Simulation summary

1. Ti2Be2Al (P4/mbm, no. 127): DFT (PBE) volume 13.1 Å³/atom
2. LiVFeGe (F-43m): DFT (PBE) volume 11.7 Å³/atom
3. ZrTiAsH (P4/nmm, no. 129): DFT (r2SCAN) volume 14.0 Å³/atom
4. Ni2Mn3F10 (C2/m): r2SCAN+U volume 11.9 Å³/atom